Nb<sub>7</sub>Hf<sub>2</sub>C<sub>6</sub> (#1) by HSE03 (remark: doubtful: it includes the strain energy of another functional's geometry) -> ΔE<sub>mix</sub> vs. R-3m Hf<sub>3</sub>C<sub>2</sub> and R-3m Nb<sub>3</sub>C<sub>2</sub> -20.17 meV atom⁻¹